First-principles data

Q: What does LAK give for V₁₂FeCoNi₂ (Fm3̄) (remark: doubtful: it includes the strain energy of another functional's geometry)?
A: The ΔE_mix vs. Pm3̄ V₆CoNi and Pm3̄ V₆FeNi is -2.970 meV atom⁻¹.